First-principles data

bond-breaking step that turns adsorbed AlClF into adsorbed AlF plus chlorine adatom on Al/Co-terminated CoAl(110) by optB88-vdW//rev-vdW-DF2 (remark: the same calculation in rev-vdW-DF2 missed its lab check) => activation barrier from the adsorbed reactant 0.20 eV
reaction Co(acac)3* → Co(acac)2* + acac* on Si-terminated CoSi2(111), acac: acetylacetonate by optB88-vdW//rev-vdW-DF2 (remark: the same calculation in rev-vdW-DF2 missed its lab check; DFT didn't follow the whole path) => activation barrier from the adsorbed reactant 0.58 eV, energy of the transition state relative to the gas-phase reactant -0.50 eV
surface reaction SiF3CH3* → SiF2CH3* + F* on the Si-terminated MnP-type RhSi(011) surface (axes b < a < c) by RPBE//rev-vdW-DF2 (remark: the reactant is unbound in this method, so this means little) => activation barrier from the adsorbed reactant 1.09 eV
dissociation of adsorbed N2H4 into 2 adsorbed NH2 on the N/Ti-terminated TiN(100) surface by RPBE//rev-vdW-DF2 => activation barrier from the adsorbed reactant 0.40 eV, energy of the transition state relative to the gas-phase reactant 0.13 eV
elementary step *Al(CH3CH(CH2)CH3)Cl → *Al(CH3CH(CH2)CH3) + *Cl on the Al termination of γ-TiAl(110) by r2SCAN+rVV10//rev-vdW-DF2 (remark: the same calculation in rev-vdW-DF2 missed its lab check; the slab's lower magnetic state isn't used) => activation barrier from the adsorbed reactant 0.19 eV
elementary step Al(C2H5)F* + * → Al(C2H5)* + F* on Al3Ta(110) with Al termination by r2SCAN+rVV10//rev-vdW-DF2 (remark: the same calculation in rev-vdW-DF2 missed its lab check; the top lies below the separated reactants or products) => activation barrier from the adsorbed reactant 0.67 eV
SiBr2CH3(ads) → CH3(ads) + SiBr2(ads) on Si-terminated t-MoSi2(112) by r2SCAN+rVV10//rev-vdW-DF2 (remark: the same calculation in rev-vdW-DF2 missed its lab check) => activation barrier from the adsorbed reactant 1.88 eV
Mo(NH2)F3(ad) → Mo(HF)(NH)F2(ad) step on the Mo/N termination of β-Mo2N(001) by r2SCAN+rVV10//rev-vdW-DF2 (remark: the same calculation in rev-vdW-DF2 missed its lab check; may include the slab's own magnetism; only an estimate, as no saddle converged) => activation barrier from the adsorbed reactant 2.61 eV
the reaction Ru(cymene)(tmm)* → Ru(cyclo[C(CH(CH3)2)CHCHC(CH2)CHCH])(tmm)* + H* on Ru(0001), cymene: p-cymene, tmm: trimethylenemethane by r2SCAN+rVV10//rev-vdW-DF2 (remark: the same calculation in rev-vdW-DF2 missed its lab check) => activation barrier from the adsorbed reactant 0.34 eV, energy of the transition state relative to the gas-phase reactant -1.94 eV
reaction Ir(CH2CHCCH2)(Cp)* → Ir(Cp)* + CH2CHCCH2* on Ir(111) by rev-vdW-DF2 (remark: this method missed its lab check) => activation barrier from the adsorbed reactant 0.11 eV
reaction NiCp(NO)* → Ni(NO)* + (Cp)* on Al/Ni-terminated NiAl(110) by optB88-vdW//rev-vdW-DF2 (remark: the same calculation in rev-vdW-DF2 missed its lab check) => activation barrier from the adsorbed reactant 1.64 eV, energy of the transition state relative to the gas-phase reactant -0.59 eV
the reaction Rh(CF3C(O)CC(CF3)O)(CO)2* → Rh(CO)2* + CF3C(O)CC(CF3)O* on Rh(111) by RPBE//rev-vdW-DF2 (remark: the barrier may be far too high, as the path may not begin at the reactant's lowest pose) => activation barrier from the adsorbed reactant 0.39 eV
splitting of the PO adsorbate into oxygen and phosphorus adatoms on the silicon-terminated (011) face of IrSi (unit-cell edges b < a < c) by r2SCAN+rVV10//rev-vdW-DF2 (remark: the same calculation in rev-vdW-DF2 missed its lab check) => activation barrier from the adsorbed reactant 1.48 eV
reaction Rh(Me-amd)(CO)2* → Rh(CO)2* + Me-amd* on Al/Rh-terminated RhAl(110), Me-amd: N,N'-dimethylacetamidinate by optB88-vdW//rev-vdW-DF2 (remark: the same calculation in rev-vdW-DF2 missed its lab check) => activation barrier from the adsorbed reactant 0.04 eV, energy of the transition state relative to the gas-phase reactant -3.01 eV
reaction SiCl* → Cl* + Si* on Si/Ti-terminated C54-TiSi2(131) (axes a < b < c) by rev-vdW-DF2 (remark: this method missed its lab check; the saddle is mainly another motion than the bond's breaking) => activation barrier from the adsorbed reactant 0.01 eV
elementary step CH4* + * → CH3* + H* on W(110) by rev-vdW-DF2 (remark: this method missed its lab check) => activation barrier from the adsorbed reactant 0.69 eV, energy of the transition state relative to the gas-phase reactant 0.58 eV